Computed values

[r²SCAN] Mg2SnO4 (Pbam): EFG tensor eigenvalue V_zz for Mg = 1.31 ×10²¹ V/m², η_Q(Mg) = 0.94, Mg quadrupolar coupling magnitude = 6.29 MHz, highest nuclear quadrupole resonance frequency of magnesium = 1.68 MHz, EFG tensor eigenvalue V_zz for Sn = 5.46 ×10²¹ V/m², η_Q(Sn) = 0.68
[r2SCAN+rVV10] Cs2AgAlCl6 (P-3m1): EFG tensor eigenvalue V_zz for Al = 0.171 ×10²¹ V/m², η_Q(Al) = 0.00, Al quadrupolar coupling magnitude = 0.606 MHz, highest nuclear quadrupole resonance frequency of aluminum = 0.182 MHz, EFG tensor eigenvalue V_zz for Cl = 8.76 ×10²¹ V/m², η_Q(Cl) = 0.65
[r2SCAN+rVV10] Rb2PbGeI6 (Fm-3m): EFG tensor eigenvalue V_zz for Rb = 0.00 ×10²¹ V/m², EFG tensor eigenvalue V_zz for Pb = 0.00 ×10²¹ V/m², EFG tensor eigenvalue V_zz for Ge = 0.00 ×10²¹ V/m², EFG tensor eigenvalue V_zz for I = 40.2 ×10²¹ V/m², η_Q(I) = 0.00, I quadrupolar coupling magnitude = 669 MHz
[r2SCAN+rVV10] La₄ScS₇ (Cm): EFG tensor eigenvalue V_zz for Sc = -0.81 ×10²¹ V/m², η_Q(Sc) = 0.58, Sc quadrupolar coupling magnitude = 4.32 MHz, highest nuclear quadrupole resonance frequency of scandium = 0.892 MHz
[r²SCAN] Ti₅Si₃C (P6₃/mcm): EFG tensor eigenvalue V_zz for Si = -4.06 ×10²¹ V/m², η_Q(Si) = 0.93, EFG tensor eigenvalue V_zz for C = 0.29 ×10²¹ V/m², η_Q(C) = 0.00
[r²SCAN] CeNiGa (P-62m): EFG tensor eigenvalue V_zz for Ga = -2.95 ×10²¹ V/m², η_Q(Ga) = 0.85, Ga quadrupolar coupling magnitude = 12.2 MHz, highest nuclear quadrupole resonance frequency of gallium = 6.80 MHz
[r²SCAN] W₂Mo (I4/mmm): EFG tensor eigenvalue V_zz for W = -1.06 ×10²¹ V/m², η_Q(W) = 0.00, EFG tensor eigenvalue V_zz for Mo = 1.04 ×10²¹ V/m², η_Q(Mo) = 0.00, Mo quadrupolar coupling magnitude = 0.552 MHz, highest nuclear quadrupole resonance frequency of molybdenum = 0.166 MHz
[r2SCAN+U] ZnMnF5 (P21/c): EFG tensor eigenvalue V_zz for Zn = 3.04 ×10²¹ V/m², η_Q(Zn) = 0.19, Zn quadrupolar coupling magnitude = 8.98 MHz, highest nuclear quadrupole resonance frequency of zinc = 2.67 MHz, EFG tensor eigenvalue V_zz for Mn = -5.31 ×10²¹ V/m², η_Q(Mn) = 0.18
[r2SCAN+rVV10] TlLaZnTe₃ (Cmcm): EFG tensor eigenvalue V_zz for Zn = -2.68 ×10²¹ V/m², η_Q(Zn) = 0.43, Zn quadrupolar coupling magnitude = 7.90 MHz, highest nuclear quadrupole resonance frequency of zinc = 2.29 MHz
[r²SCAN] Y₄As₃Se (I4/mmm): EFG tensor eigenvalue V_zz for Se = 0.35 ×10²¹ V/m², η_Q(Se) = 0.00
[r²SCAN] Zr₆InGa (P4/mmm): EFG tensor eigenvalue V_zz for In = 0.59 ×10²¹ V/m², η_Q(In) = 0.00, In quadrupolar coupling magnitude = 10.9 MHz, highest nuclear quadrupole resonance frequency of indium = 1.82 MHz, EFG tensor eigenvalue V_zz for Ga = -0.48 ×10²¹ V/m², η_Q(Ga) = 0.00
[r2SCAN+rVV10] Rb2LiYCl6 (P21/c): EFG tensor eigenvalue V_zz for Rb = 1.62 ×10²¹ V/m², η_Q(Rb) = 0.48, Rb quadrupolar coupling magnitude = 5.22 MHz, highest nuclear quadrupole resonance frequency of rubidium = 2.71 MHz, EFG tensor eigenvalue V_zz for Li = 0.007 ×10²¹ V/m², η_Q(Li) = 0.20